B3LYP-D4/C-PCM gives the intermediate in the aqueous cleavage of the Ti-N bond of Ti(OOH)(OH)2-NHTi(OH)3 (a cluster model of titanium nitride in peroxide) by F⁻ (3 further explicit waters, etchant at 1 mol/L, a path on which the metal first binds the new group; at this point: with the bond whole and a new group other than water on the metal) an angle between the newly formed bond and the leaving-group bond of 96 deg.